Calculated properties

Bi₂Mg₂Sr (P-3m1, no. 164) by r²SCAN shifted to the HSE06 gap with spin–orbit coupling => refractive index n (λ → ∞) 3.40, high-frequency dielectric constant ε∞ 11.6, index of refraction n for 589 nm light 4.09, long-wavelength birefringence 0.040, birefringence Δn at 589 nm 0.177, optical absorption edge at 1 μm⁻¹ (direct transitions only) 0.83 eV
CoMo₂Ti₃ (P4/mmm, no. 123) by DFT (r2SCAN) => volume dependence of the magnetic moment, ∂ln m/∂ln V 3.33, bulk modulus 170 GPa
Zr2Pd4Zn3 (C2/m) by DFT (r2SCAN) => density of states at the Fermi energy 0.35 per eV per atom
Pt₂IrB₂ (C2/m, no. 12) by DFT (r2SCAN) => plasma energy ħω_p 4.63 eV, root-mean-square Fermi velocity 5.98 ×10⁵ m/s, interconnect figure of merit ρλ 14.2 ×10⁻¹⁶ Ω m², smallest principal plasma frequency 3.81 eV, plasma frequency along the direction where it is highest 5.08 eV, ρλ product along the best axis 12.1 ×10⁻¹⁶ Ω m²
LaRuPdSi2 (I-4m2) by DFT (r2SCAN) => CIELAB lightness L* 75, a* coordinate in CIELAB color space 4, b* 8, CIELAB chroma 9
La₄CBi₂ (P2₁/m, no. 11) by r²SCAN+rVV10 => V/N 32.5 A^3/atom
Pd₄Sc (Imma, no. 74) by DFT (r2SCAN) => C_abs/V of a small sphere in water (400–700 nm) 12 μm²/μm³, C_abs/V of a small sphere in water (700–1350 nm) 4.7 μm²/μm³
SnMnTeO₆ (P-31c, no. 163) by r²SCAN with spin–orbit coupling => anisotropy constant K -0.15 MJ/m³, anisotropy energy E_ani -0.11 meV per magnetic atom
Cr₂Li₆O₇ (P-1, no. 2) by r²SCAN+U => magnetic moment per atom 0.00 μ_B/atom
GaIrRuGe (F-43m, no. 216) by DFT (r2SCAN) => 4d orbital population per Ru atom (occupied states) 7.5, centroid of the occupied Ru 4d PDOS (EF = 0) -3.04 eV, 5d orbital population per Ir atom (occupied states) 8.1, centroid of the occupied Ir 5d PDOS (EF = 0) -3.92 eV, 4s orbital population per Ga atom (occupied states) 1.0, centroid of the occupied Ga 4s PDOS (EF = 0) -8.41 eV
Na3LiSn2O6 (C2/m) by DFT (r2SCAN) => calculated minimum direct band gap with spin-orbit coupling 3.74 eV
Pd₃Sb (I4/mmm, no. 139) by DFT (r2SCAN) => CIELAB lightness L* 84, a* coordinate in CIELAB color space -1, b* 4, CIELAB chroma 4
CrTl₃F₆ (P2₁/c, no. 14) by r²SCAN+U => effective density of states at the valence band edge at 300 K 2.4e+20 cm^-3, valence-band separation Ev1 − Ev2 within the VBM spin channel 0.00 eV, energy distance to the opposite-spin VBM 0.83 eV
TlGeF₃ (P2₁/m, no. 11) by r²SCAN+rVV10 shifted to the HSE06 gap => optical absorption edge at 1 μm⁻¹ (direct transitions only) 4.39 eV, calculated onset–gap separation (E_onset − E_gap) 0.37 eV, optical absorption edge at 10 μm⁻¹ (direct transitions only) 4.41 eV, absorption coefficient at 589 nm from direct transitions 0.00 per μm, ideal solar cell efficiency for a 0.5 μm thick absorber with direct absorption only 0.0 %
Pt3P2 (C2/c) by DFT (r2SCAN) => 5d orbital population per Pt atom (occupied states) 8.7, centroid of the occupied Pt 5d PDOS (EF = 0) -4.15 eV, 3p orbital population per P atom (occupied states) 3.4, centroid of the occupied P 3p PDOS (EF = 0) -5.28 eV
IrKS₂ (R-3m, no. 166) by DFT (r2SCAN) => density-of-states mass of conduction electrons 1.6 mₑ, conduction-band effective DOS at 300 K 5.2e+19 cm^-3, energy difference between the first and second conduction bands 0.89 eV, hole mass 1.0 mₑ, valence-band density-of-states effective mass 4.4 mₑ, effective density of states at the valence band edge at 300 K 2.3e+20 cm^-3